DFT results

| Compound | Space group | Functional | Remark | E_f [eV atom⁻¹] | lab value |
|---|---|---|---|---|---|
| NiS | Fm-3m | PBE | doubtful: it includes the strain energy of another functional's geometry | -0.20 | NiS (α): formation enthalpy = -82 kJ/mol, or -0.425 eV/atom |